compound, space group, case, theory, remark, result
MgHf4N2S4, P2/m, -, r2SCAN meta-GGA, -, mean atomic volume 16.3 A^3/atom
rhombohedral InRbO2, R-3m, -, "the study of doping limits (r2SCAN, against HSE06's band edges)", -, p-type doping limit relative to the valence band maximum 0.76 eV; n-type doping limit below the CBM 0.19 eV
Sn2SiS4, P21/c, -, "r2SCAN+rVV10, with faces that a learned potential relaxed and DFT didn't", -, "E_f (5 nm NP, from slabs relaxed by MLIP, not DFT) -0.553 eV per atom"
trigonal Mg4SrBaN4, P-3m1, -, r2SCAN+rVV10, -, magnetic moment 0.00 Bohr magnetons per atom
MnP-type RhSb, -, H(i) center, r2SCAN meta-GGA, -, total magnetic moment of the cell with one extra H atom relative to the pristine cell 0.00 μB
NiIr3Si4, Pm, -, r2SCAN meta-GGA, -, D_calc 11.26 g/cc; energy relative to competing phases 0 meV/atom; electronic density of states at the Fermi level N(E_F) 0.21 per eV per atom
orthorhombic Nb3LaO9(201) surface, Pmma, -, DFT (PBEsol), perhaps lowered by a distortion, surface energy 0.99 J m-2
cubic ScYC, F-43m, -, r2SCAN meta-GGA, -, bulk modulus 71 GPa